Computed values

When tetragonal Rh2PdZn3 (P4/mmm, No. 123) is calculated with r2SCAN meta-GGA, the atomic volume is 13.5 Å3/atom. When monoclinic Ag2GaAl2 (P2/m, No. 10) is calculated with mBEEF, the calculated E_gap is 0.00 eV. We ran r2SCAN meta-GGA on orthorhombic CaAg3Au2 (Imm2, No. 44) and found that its E_form is -0.32 eV/atom. We ran r2SCAN meta-GGA on ScZr4TaSi4 (P4/m) and found that its atomic volume is 18.2 Å3/atom. We ran HSE06 hybrid DFT on SiGe7 (P-4m2) and found that its calculated minimum direct band gap is 1.103 eV. We ran r2SCAN meta-GGA on YHfAs (P4/nmm) and found that its E_form is -1.06 eV/atom. When hexagonal Eu2PdCuP2 (P-6m2, No. 187) is calculated with DFT (PBEsol), the ρ is 7.729 g/cc, the average nearest-neighbor distance is 2.595 angstrom, the a is 4.070 angstrom, the c lattice constant is 8.025 angstrom and the avg. NN distance at the Eu site (12 neighbors) is 3.090 angstrom. When trigonal LaAgZnAs2 (P3m1, No. 156) is calculated with DFT (PBEsol), the calculated minimum direct band gap is 0.267 eV.